We ran r2SCAN meta-GGA on MoSi2 (Pnma) and found that its N(E) within ~0.4 eV of EF is 0.095 states/eV per atom.

We ran DFT (PBEsol) on a neutral W-on-Nb antisite defect in Ta2NbW5 (Pmm2) (cell size N_atoms = 32) and found that its N(E) within ~0.4 eV of EF is 0.758 states/eV per atom.

When BaPdGa (P213) is calculated with DFT (PBEsol), the N(E) within ~0.4 eV of EF is 0.681 states/eV per atom, the Hill shear modulus is 9.33 GPa, the Young's modulus E in the Hill approximation is 26.34 GPa, the C11 is 60.41 GPa, the C12 is 44.23 GPa and the C44 is 10.26 GPa.

When a neutral Cu monovacancy in Ni2CuSb (Fm-3m) (cell size N_atoms = 32) is calculated with DFT-LDA, the N(E) within ~0.4 eV of EF is 0.555 states/eV per atom.

When MnFe4Ni15 (P4/mmm) is calculated with HISS, the N(E) within ~0.4 eV of EF is 0.131 states/eV per atom, the spin polarization P close to the Fermi level is 39.43 % and the largest single-site spin moment (m_max) is 4.069 μB.

When a neutral Ca monovacancy in CaScAu4Al2 (R-3m) (cell size N_atoms = 32) is calculated with r2SCAN+SOC, the N(E) within ~0.4 eV of EF is 0.427 states/eV per atom.

When Sr3CaAl8 (P3m1) is calculated with HSE06 hybrid DFT, the N(E) within ~0.4 eV of EF is 0.410 states/eV per atom.

When Zr on the Ti site in HfTiMn4 (F-43m) (site fraction 1/4) is calculated with DFT (PBEsol), the N(E) within ~0.4 eV of EF is 1.224 states/eV per atom, the spin polarization P close to the Fermi level is 22.19 %, the net magnetic moment of the simulation cell (spin only) is 9.887 μB and the largest single-site spin moment (m_max) is 0.710 μB.

We ran r2SCAN meta-GGA on As on the Si site in Ir2Ni4GaSi (P-4m2) (site fraction 1/4) and found that its N(E) within ~0.4 eV of EF is 0.751 states/eV per atom, its spin polarization P close to the Fermi level is -47.62 %, its net magnetic moment of the simulation cell (spin only) is 9.727 μB and its largest single-site spin moment (m_max) is 0.805 μB.

We ran r2SCAN meta-GGA on a neutral V vacancy (next to 4 Cr and 4 Mo) in V4MoCr3 (Pmmm) (32-atom cell) and found that its N(E) within ~0.4 eV of EF is 0.989 states/eV per atom.

We ran PBEsol+D3(BJ) on Mg3Ag2Ga9 (C2/m) and found that its N(E) within ~0.4 eV of EF is 0.293 states/eV per atom.

We ran vdW-DF2 on a neutral Si vacancy in Cu5Si (P-62m) (36-atom cell) and found that its N(E) within ~0.4 eV of EF is 0.299 states/eV per atom.